Within r2SCAN ΔSCF on r2SCAN+rVV10 geometries, a surface As atom (bonded to 3 Ga, and to Ti of the adsorbate; 0.3 Å below the adsorbate-free surface's top heavy atom) beside the adsorbed product of the step TiCl4 → TiCl3* + Cl* on bare GaAs (110) substrate (coverage 0.74 per nm²) (remark: its lab check passed, but had no case like this; the product may have lower forms) is found to have an As 3d5/2 BE shift from the substrate signal of 0.25 eV, an initial-state As 3d5/2 chemical shift referenced to the substrate signal of 0.13 eV and a final-state (screening) contribution to the As 3d5/2 binding energy shift from the substrate line of 0.12 eV.